{"compound": "Al₃Zr (zirconium trialuminide)", "space_group": "I4/mmm", "system": "Zr–vacancy pair on the Al sublattice, tetragonal D0₂₃ phase, Pearson symbol tI16", "method": "r²SCAN", "remark": "not checked against measurements", "binding energy Eb (positive = bound) for Al vacancy and Zr on Al's site [eV]": 0.12}
{"compound": "pair of substitutional N atoms on adjacent top and bottom Se sites in freestanding monolayer 2H-WSe₂", "method": "rev-vdW-DF2", "remark": "not checked against measurements", "binding energy Eb (positive = bound) for neutral pair from neutral constituents [eV]": -0.26}
{"compound": "free-standing 2H-MoSe₂ ML with Nb at one Mo site and an H atom adsorbed beside it", "method": "r²SCAN+rVV10", "remark": "the same atoms are lower as another defect; not checked against measurements", "binding energy Eb (positive = bound) for neutral pair from neutral constituents [eV]": 1.29}
{"compound": "F_S–V_S complex with both defects in the same S plane of free-standing monolayer 2H-MoS₂", "method": "HSE06", "remark": "not checked against measurements", "binding energy Eb (positive = bound) for neutral pair from neutral constituents [eV]": 0.32}
{"compound": "LiAl (lithium aluminide)", "space_group": "Fd3̄m", "system": "point defect Alᵢ", "method": "PBEsol", "remark": "not checked against measurements; its lowest form is Al on Li's site plus Li interstitial", "binding energy Eb (positive = bound) for Al on Li's site and Li interstitial [eV]": 0.13}
{"compound": "N on S's site beside N on S's site across the layer in free-standing monolayer 2H-WS2", "method": "HSE06", "remark": "not checked against measurements", "binding energy Eb (positive = bound) for neutral pair from neutral constituents [eV]": 0.28}
{"compound": "same-side S divacancy in free-standing single-layer 1T-SnS₂", "method": "rev-vdW-DF2", "remark": "the same atoms are lower as another defect; not checked against measurements", "binding energy Eb (positive = bound) for neutral pair from neutral constituents [eV]": 0.51}
{"compound": "PtAl intermetallic", "space_group": "P2₁3", "system": "Pt–vacancy pair on the Al sublattice", "method": "RPBE", "remark": "not checked against measurements", "binding energy Eb (positive = bound) for Al vacancy and Pt on Al's site [eV]": 0.27}